DFT results

According to PET-OMat-S (machine-learned potential), SmLiSe2 [No. 166] (remark: without LO-TO splitting) has a highest phonon wavenumber at q = 0 (without LO–TO splitting) of 233 cm-1.

According to PET-OMat-S (machine-learned potential), Ti2Mo5Co [Pmmm] (+2% uniaxial strain along [100]) has a strain-induced change in total energy of 4.262 meV atom⁻¹ and a uniaxial stress (tension positive) of 4.428 GPa.

At the PET-OMat-S (machine-learned potential) level, AlCuNiRh [No. 47] shows a G_VRH of 66.00 GPa, an isotropic Young's modulus in the Voigt–Reuss–Hill (VRH) scheme of 176.1 GPa, a VRH Poisson's ratio of 0.334, a longitudinal sound velocity vl (polycrystalline) of 5.622 km s⁻¹, a polycrystalline transverse sound velocity of 2.807 km s⁻¹ and an elastic Debye temperature θD of 404.0 K.

At the HSE06 level, InCd2LiSe4 [No. 121] (+3% biaxial strain in (001), no Poisson relaxation) shows a theoretical VBM–CBM gap of 1.92 eV.

At the PBEsol level, PbMg3SrN4 [No. 8] (-1.5% strain applied along the [001] axis) shows a theoretical VBM–CBM gap of 0.36 eV.

According to evGW0@PBEsol, Bi2Sr3O8 [No. 166] has a theoretical minimum direct band gap of 3.307 eV.

According to sX-LDA, Ag3LiC4N4S4 [No. 1] has a theoretical VBM–CBM gap of 3.83 eV.

According to mBEEF, Br [No. 217] has a harmonic average of the effective mass of holes over crystal directions of 2.346 m_0.

According to PBEsol, Au3AgSb [No. 15] has a lowest Γ-point phonon frequency excluding acoustic modes (imaginary reported as negative) of 38.80 cm-1.

At the HSE06 level, C16 CuAl2 (-1.5% strain applied along the [100] axis) shows a theoretical VBM–CBM gap of 0.00 eV. When unstrained CuAl2 (CuAl2 type, I4/mcm) is measured, the band gap is 0 eV (a metal, no gap).

According to PET-MAD-S 1.6 (machine-learned potential), Ti3HfSi4 [No. 47] (-1% strain applied along the [100] axis) has a volume of 15.2 Å³/atom.

At the r2SCAN level, InAgIrMg [No. 111] shows a volume of 17.1 Å³/atom.